compound	system	functional	remark	result
N-doped anatase TiO2 (2 N on O sites and 1 O vacancy per 8 formula units)	stress-free C2/m cell, most stable atomic arrangement found, axes from the ideal anatase unit cell (a ≤ b)	PBEsol on r2SCAN+rVV10 geometries	not checked against measurements	average nitrogen Born charge along a -0.83 e; mean Born effective charge Z*_bb of N -5.53 e; mean cc component of the Born effective charge tensor of N -3.37 e
rutile-type TiO2 with 1 substitutional N on the O sublattice and 1 interstitial H per 8-formula-unit cell	lowest-energy configuration found, relaxed to zero stress, space group Cm, parent rutile axes with a ≤ b	PBEsol on r2SCAN+rVV10 geometries	not checked against measurements	average nitrogen Born charge along a -3.02 e; mean Born effective charge Z*_bb of N -3.11 e; mean cc component of the Born effective charge tensor of N -3.54 e; average hydrogen Born charge along a 0.62 e; mean Born effective charge Z*_bb of H 0.34 e; mean cc component of the Born effective charge tensor of H 0.31 e
CaTiO3-based perovskite alloy with 1 La on the Ca sublattice and 1 N on the O sublattice per 8 formula units	zero-stress geometry in P1, lowest-energy atomic arrangement found, axes chosen so that a_pc ≤ b_pc ≤ c_pc	PBEsol on r2SCAN+rVV10 geometries	not checked against measurements	average nitrogen Born charge along a -2.23 e; mean Born effective charge Z*_bb of N -2.20 e; mean cc component of the Born effective charge tensor of N -6.97 e